MACE-MPA-0 (machine-learned potential) run on CsCl-type AlPd, Ni_Pd, 1 in every 16 substituted finished: ΔE_sub = 0.6 eV
PBEsol run on Cd5S2Se3 in C2 finished: volume per atom = 27 Å³/atom
PBEsol run on Ta3Pd7Au2 in I4/mmm, Nb substituting for Ta (next to 12 Pd), 1 in 6 finished: N(E) within ~0.4 eV of E_F = 0.493 states/eV per atom
r2SCAN+rVV10 run on tantalum vanadium selenide (Ta3VSe10) in Pm, No. 6 (remark: doubtful: it includes the strain energy of another functional's geometry) finished: ΔH_mix relative to V2Se5 (Pmmn) and Ta2Se5 (Pmmn) = 3.860 meV atom⁻¹
r2SCAN+SOC run on scandium titanium platinum nitride (ScTi2PtN) in I4/mcm, No. 140, (100) surface plane, 5.7 Å slab finished: N(E) within ~0.2 eV of E_F = 0.736 states/eV per atom
MS0 run on lithium uranium molybdenum oxide (Li2UMo2O10) in P-1, No. 2, neutral V_O (site 4 of 5), supercell size: 30 atoms, reference: pure elements (remark: doubtful: it includes the strain energy of another functional's geometry) finished: formation enthalpy = 4.9 eV
optB88-vdW run on Ir-Pd-Cu-Ga compound IrPdCuGa in F-43m, No. 216, (110) surface plane, 6.3 Å slab finished: calculated bandgap energy = 0.0 eV
PBEsol run on Ir-Co-Ag compound IrCo2Ag in R-3m, No. 166, Ni_Co (next to 9 Co and 3 Ir), x_Ni = 25% finished: N(E) within ~0.4 eV of E_F = 1.062 states/eV per atom, spin polarisation near the Fermi level = -42.65 %, total spin magnetic moment of the cell = 5.454 Bohr magnetons, maximum site-projected spin moment = 1.736 Bohr magnetons
r2SCAN run on SSnTe in Imma, No. 74 finished: volume per atom = 29 Å³/atom
HSE06 run on AsGa3In3P5 in Pm, No. 6 finished: calculated width of the largest electronic gap close to E_F = 1.247 eV, calculated energy gap between occupied and unoccupied states = 1.247 eV
r2SCAN run on Zr2NiCu in P21/m, (010) surface, 8.3 Å film finished: mean nearest-neighbour (NN) spacing = 2.556 Å, geometric slab thickness excluding atomic radii = 6.350 Å, minimum distance between any two atoms = 2.515 Å
r2SCAN run on Ba-Pt-Ni compound Ba6PtNi in P-31c, No. 163, Co_Pt, 1 in every 4 substituted finished: N(E) within ~0.4 eV of E_F = 0.869 states/eV per atom
r2SCAN+rVV10 run on hafnium zirconium iron germanide (Hf2ZrFe4Ge4) in C2/m, No. 12, neutral Hf_Ge (6-fold site), 33 atoms/cell finished: total spin magnetic moment of the cell = 22.97 Bohr magnetons, maximum site-projected spin moment = 2.608 Bohr magnetons
HSE06 run on V-Mo-Pd compound V3Mo2Pd in P4/mmm, No. 123, neutral Mo_V (next to 8 Mo and 6 V), supercell size: 24 atoms, reference: pure elements (remark: doubtful: it includes the strain energy of another functional's geometry) finished: formation enthalpy = 0.4 eV
TM run on Ru-Au-Ga compound Ru5AuGa6 in Immm, No. 71, (001) surface plane, 12.7 Å slab finished: work function = 4.8 eV
LDA run on La-Bi compound La3Bi7 in Cmmm, No. 65 (remark: doubtful: it includes the strain energy of another functional's geometry) finished: formation energy from the elements = -0.7 eV per atom
mBEEF run on Sr-Pd-Ga-Sn compound Sr3Pd3GaSn2 in Amm2, No. 38 finished: calculated bandgap energy = 0.0 eV
SevenNet-l3i5+D3(BJ) (machine-learned potential) run on keatite (SiO2) in P43212, neutral O vacancy (site 1 of 3), 36-atom cell, Si-rich (remark: doubtful: it relaxed to a cell whose proportions differ from the given one's by over 8%) finished: formation enthalpy = 1.1 eV
PET-OMAD-S (machine-learned potential) run on Ag-Cu-Sn compound Ag9Cu3Sn4 in Pm, No. 6, Sb_Sn (site 4 of 4), 1 in every 8 substituted finished: ΔE_sub = 0.3 eV
PET-OMAD-S (machine-learned potential) run on Cd4ZnTe5 in I-4 finished: volume per atom = 33 Å³/atom
optPBE-vdW run on C3Hf4S in R-3m, No. 166, neutral C_S, supercell size: 32 atoms, reference: pure elements (remark: doubtful: it includes the strain energy of another functional's geometry) finished: formation enthalpy = 2.0 eV
PET-MAD-S 1.6 (machine-learned potential) run on LaInPo2 in Amm2, Pb substituting for In, 1 in 6 finished: ΔE_sub = 0.2 eV
r2SCAN run on MgLa2Ga2, (100) film, about 8 Å thick (on the ordered crystal's own axes) finished: N(E) within ~0.2 eV of E_F = 0.871 states/eV per atom
HSE06 run on V-W-Ir compound V4WIr5 in P4/mmm, No. 123, (110) surface plane, 7.7 Å slab finished: work function = 4.9 eV